First-principles data

| Compound | System | Functional | Remark | Result |
|---|---|---|---|---|
| gaseous IrF2(OH) | name: difluoro(hydroxo)iridium | binary-encounter-Bethe (BEB) theory on G0W0 levels//ωB97X-D3(BJ) | not checked against measurements | peak electron-impact TICS 10.2 Å²; electron energy at which the ionization cross section peaks 96 eV |
| gaseous TeH(CF3) | name: hydrido(trifluoromethyl)tellurium | binary-encounter-Bethe (BEB) theory on Hartree-Fock orbitals with an ωB97M-V threshold | this method missed its lab check | peak electron-impact TICS 8.76 Å² |
| gaseous AsO | name: arsenic monoxide | binary-encounter-Bethe (BEB) theory on Hartree-Fock orbitals with an ωB97M-V threshold | this method missed its lab check | peak electron-impact TICS 4.80 Å² |
| gaseous GaMe(O2CH) | name: (formato)(methyl)gallium | binary-encounter-Bethe (BEB) theory on G0W0 levels//ωB97X-D3(BJ) | this method missed its lab check | peak electron-impact TICS 11.5 Å² |
| gaseous B(OiPr) | name: isopropoxoboron | binary-encounter-Bethe (BEB) theory on Hartree-Fock orbitals with an ωB97M-V threshold | this method missed its lab check | peak electron-impact TICS 10.6 Å² |
| gaseous CHCl2Br | name: bromodichloromethane | binary-encounter-Bethe (BEB) theory on G0W0 levels//ωB97X-D3(BJ) | this method missed its lab check | peak electron-impact TICS 13.1 Å² |
| gaseous La(OH) | name: hydroxolanthanum | binary-encounter-Bethe (BEB) theory on G0W0 levels//ωB97X-D3(BJ) | not checked against measurements | peak electron-impact TICS 10.4 Å²; electron energy at which the ionization cross section peaks 46 eV |
| gaseous Pt(C2Me2)(CO)2 | name: (2-butyne)dicarbonylplatinum | binary-encounter-Bethe (BEB) theory on G0W0 levels//ωB97X-D3(BJ) | not checked against measurements | peak electron-impact TICS 23.5 Å²; electron energy at which the ionization cross section peaks 77 eV |
| gaseous CdCl | name: cadmium monochloride | binary-encounter-Bethe (BEB) theory on G0W0 levels//ωB97X-D3(BJ) | this method missed its lab check | peak electron-impact TICS 8.58 Å² |
| gaseous NbCl5 | name: niobium pentachloride | binary-encounter-Bethe (BEB) theory on G0W0 levels//ωB97X-D3(BJ) | not checked against measurements | peak electron-impact TICS 21.2 Å²; electron energy at which the ionization cross section peaks 69 eV |
| gaseous Hf(OMe)4(SMe2) | name: (dimethyl sulfide)tetramethoxohafnium | binary-encounter-Bethe (BEB) theory on G0W0 levels//ωB97X-D3(BJ) | not checked against measurements | peak electron-impact TICS 35.2 Å²; electron energy at which the ionization cross section peaks 77 eV |
| gaseous SrCp2 | name: bis(cyclopentadienyl)strontium | binary-encounter-Bethe (BEB) theory on G0W0 levels//ωB97X-D3(BJ) | this method missed its lab check | peak electron-impact TICS 28.5 Å² |
| gaseous ZrCp(NH2) | name: amido(cyclopentadienyl)zirconium | binary-encounter-Bethe (BEB) theory on G0W0 levels//ωB97X-D3(BJ) | not checked against measurements | peak electron-impact TICS 21.9 Å²; electron energy at which the ionization cross section peaks 66 eV |
| gaseous GaMe3(C2H4) | name: (ethylene)trimethylgallium | binary-encounter-Bethe (BEB) theory on G0W0 levels//ωB97X-D3(BJ) | this method missed its lab check | peak electron-impact TICS 19.0 Å² |
| gaseous As(iPr)3 | name: triisopropylarsine | binary-encounter-Bethe (BEB) theory on G0W0 levels//ωB97X-D3(BJ) | this method missed its lab check | peak electron-impact TICS 31.9 Å² |
| gaseous Cr(CO)4(PF3) | name: tetracarbonyl(trifluorophosphine)chromium | binary-encounter-Bethe (BEB) theory on Hartree-Fock orbitals with an ωB97M-V threshold | not checked against measurements | peak electron-impact TICS 18.6 Å²; electron energy at which the ionization cross section peaks 104 eV |